First-principles data

- C10H4Bi2S2 (P21/c), +2% biaxial strain parallel to (001): HSE06+D3(BJ) strain-induced change in total energy 2.350 meV/atom, direction-averaged in-plane stress σ_ip (positive for tension) 1.280 GPa
- CsLaSn2O6 (P4/mmm): PBEsol conduction-band effective mass 0.18 m_e
- NiIrFe4Si2 (P-4m2): LDA net spin moment 1.0 μB per atom
- D019 Co3W: PBEsol+DMFT largest long-lived d-shell local moment in the paramagnetic state 0.217 μB, maximum instantaneous local moment of a d shell 1.454 μB, quasiparticle mass renormalization 1.494
- MoW2ZrC4 (C2/m): RPA@r²SCAN (remark: doubtful: the cells may differ in a second way, such as a distortion that only some of them made, so their differences needn't come from the stated change) ΔH_f -0.2 eV per atom
- rhombohedral BiFeO3 (R3c), +1.8% shear strain between [1-100] and [11-20]: r2SCAN net spin moment 0.0 μB per atom; vs observed: BiFeO3 (perovskite): saturation moment per atom 0.01 μB (in a saturating field, 5 K, weak ferromagnetism of canted antiferromagnet, epitaxial film, SQUID magnetometry)
- Au8Zr (I4/mmm): MACE-MPA-0 (machine-learned potential) volume per atom 18 Å³/atom
- VBaSSe2 (Amm2), FM ordering: PBEsol (remark: doubtful: the average over energy may be far from the value at the Fermi level itself, and can even change the other way) density of states within about 0.2 eV of the Fermi energy 0.789 states/eV per atom
- Cd8SeTe7 (Pmm2): PBEsol lowest zone-center optical phonon frequency (negative if imaginary) 27.60 cm-1
- SnSi8C (R3m): vdW-DF3-opt2 density of states within about 0.2 eV of the Fermi energy 0.110 states/eV per atom
- Ni2Fe2Re3 (Imm2), 15 GPa: PBEsol+DMFT largest long-lived d-shell local moment in the paramagnetic state 1.225 μB, maximum instantaneous local moment of a d shell 2.103 μB, quasiparticle mass renormalization 1.927
- Cu2AlCo3 (Amm2): MACE-MPA-0 (machine-learned potential) K_0 144 GPa
- Hf5Te4 (I4/m), +1% biaxial strain in the (001) plane: SCAN density of states within about 0.2 eV of the Fermi energy 0.514 states/eV per atom
- ζ-Nb2O5: GW (G0W0 from r²SCAN) calculated lowest direct bandgap 4.106 eV; vs observed: Nb2O5 (orthorhombic, Pbam): band gap 3.5 eV
- PtIrBaSe6 (P312): PBEsol density of states within about 0.2 eV of the Fermi energy 0.787 states/eV per atom
- NiMnAu4Ge2S8 (Amm2): HSE06 net spin moment 0.4 μB per atom
- PdCo2Fe5 (I-4m2): r2SCAN density of states within about 0.2 eV of the Fermi energy 0.687 states/eV per atom, spin polarization near E_F -65.05 %, maximum local spin moment 2.934 μB
- Lu2CCl2 (R-3m), -1% axial strain in the [1-100] direction: r²SCAN+D3(BJ) calculated lowest direct bandgap 1.288 eV
- RuF2Cl2 (Cmmm): rVV10+SOC (remark: not the ground state) maximum local spin moment 1.475 μB, maximum absolute local orbital moment 0.032 μB
- VY2AsO8 (I-4): HSE06+BSE (remark: doubtful: the result may have an error that comes from the set-up or the analysis) lowest bright exciton energy 3.830 eV
- D022 TiAl3 (I4/mmm): PET-OMat-S (machine-learned potential) ΔH_f -0.4 eV per atom; vs observed: formation enthalpy -146.4 kJ/mol (DO22, 298 K)
- PdS6Br2 (P-1), -0.5% uniaxial strain along [001]: LDA hole effective mass (harmonic mean over directions) 1.313 m_e
- Ga3In2Mg3 (Immm): SG4 volume per atom 20 Å³/atom
- K4Na2SbBi (P-6m2): r2SCAN lowest zone-center optical phonon frequency (negative if imaginary) 38.04 cm-1